## YLuO3 (11-20) (P3m1, #156), 5.5 Å slab
HSE06@PBE results
conduction band minimum below the vacuum level: 1.5 eV

## InGaAlAs3, (010) film, about 10 Å thick ({100} on the underlying tetragonal axes), with P for the outermost As
PBE+D3 results
conduction band minimum below the vacuum level: 4.3 eV

## tetragonal HfO2 (100), 8.9 Å slab
HSE06@PBE results
conduction band minimum below the vacuum level: 1.4 eV
experiment: HfO2 (phase not stated): electron affinity 2.7 eV

## NiTeSe (11-20) (P3m1, #156), 3.7 Å slab
DFT-PBEsol results
conduction band minimum below the vacuum level: 4.3 eV

## ε-GaTe, isolated sheet, 2L
vdW-DF2 results
remark: doubtful
conduction band minimum below the vacuum level: 4.1 eV

## LaLuS3 (100) (P2_1/m, #11), 13.7 Å slab
DFT-PBE results
conduction band minimum below the vacuum level: 3.4 eV

## Ga2AlAs3 (010) (Imm2, #44), 12.1 Å slab
PBE+rVV10L results
conduction band minimum below the vacuum level: 4.2 eV

## ordered In0.5Ga0.5As0.5Sb0.5 (11-20) (R3m, #160), 8.8 Å slab
DFT-r2SCAN results
conduction band minimum below the vacuum level: 3.9 eV

## BiSbSe2Te (R3m, #160), isolated sheet, 3L
DFT-PBEsol results
conduction band minimum below the vacuum level: 4.8 eV

## SiO2, (0001) film, about 7 Å thick, with S for the outermost O
DFT-r2SCAN results
conduction band minimum below the vacuum level: 4.2 eV

## B3 AlP (110), 7.7 Å slab
DFT (LDA) results
conduction band minimum below the vacuum level: 4.6 eV

## BiSb (R3m), (11-20) surface, 8.9 Å film
PBEsol+D3 results
conduction band minimum below the vacuum level: 4.3 eV